DFT results

Sc₃Rh₅B₂ (P4/mbm) was studied in DFT (PBE), where its density equals 7.95 g/cm³, its energy above competing phases equals -42 meV/atom, its cohesive energy equals 6.23 eV/atom and its states at Fermi level equals 0.38 per eV per atom.
Within DFT (PBE), LiEuAs (P6̄2m) is found to have a net magnetic moment of 2.3 μB/atom.